Computed values

Compound & Symmetry & Theory & Remark & Mixing energy relative to Ga$_4$Al$_2$N$_3$P$_3$ and Ga$_4$Al$_2$N$_3$As$_3$ in the R3 structure [meV per atom] \\
\hline
Ga$_4$Al$_2$N$_3$As$_2$P & R3, No. 146 & WC & doubtful: it includes the strain energy of another functional's geometry & 2.516 \\